Computed values

At the PBEsol on r²SCAN geometries level, the lithium interstitial in molybdenum monocarbide in P-6m2, no. 187 (remark: not checked against measurements) shows a solution energy of Li relative to bulk Li of 2.40 eV.

At the harmonic transition-state theory on r²SCAN+rVV10//rev-vdW-DF2 level, the reaction CH3C(CH2)CH3* → CH3C(CH)CH3* + H* on Si-terminated Mo5Si3(110) (remark: the same calculation in rev-vdW-DF2 missed its lab check on barriers) shows a base-10 logarithm of the forward reaction rate constant in s⁻¹ at 200 °C of 5.8, a base-10 logarithm of the forward reaction rate constant in s⁻¹ at 300 °C of 7.0, a base-10 logarithm of the forward reaction rate constant in s⁻¹ at 400 °C of 7.9, a log10 of the backward rate constant in site⁻¹ s⁻¹ at 300 °C and unit coverages of 7.8 and a log10 γ at 300 °C, γ = reaction probability per gas-surface collision of 0.0.

At the DFT-HSE06 level, a rhenium-for-titanium substitution in tetragonal strontium titanate (charge +2, spin 1/2, about C1 symmetry, nucleus: O with 1 Re at 1.95 Å, 1 Ti at 2.02 Å and 2 Sr at 2.72 to 2.74 Å, 1.95 Å from the atom with the most spin) (remark: some of the distortion may be the host's own) shows a Fermi contact hyperfine coupling a_iso of ¹⁷O of -2.84 MHz, a ¹⁷O anisotropic HFCC A_aniso (A∥ = A_iso + 2A_aniso) of -11.0 MHz, a ¹⁷O nuclear quadrupole coupling e²Qq/h of -3.04 MHz, a quadrupolar asymmetry parameter ηQ of 0.47, a Voronoi spin population of the atom of 0.070 electrons and a l = 0 projected spin population in the atom's PAW sphere of 0.001 electrons.

At the ωB97M-V/C-PCM//B3LYP-D4 level, the aqueous oxidation of the Si-C bond of Si(OSiH3)(OH)2-CH3 (a cluster model of a low-k organosilicate) by peracetic acid (3 further explicit waters, etchant at 1 mol/L, multistep oxidation) (remark: this method missed its lab check; B3LYP-D4 and ωB97M-V disagree, so the saddle may be misplaced; probably too high, as this functional overestimates saddles with a long O-O bond) shows an effective activation Gibbs energy at 25 °C (maximum rise above the lowest preceding minimum, reactants included) of 168.9 kJ/mol and a log10 k (Eyring, per bond, k in s⁻¹, 25 °C, 1 M etchant) of -16.8.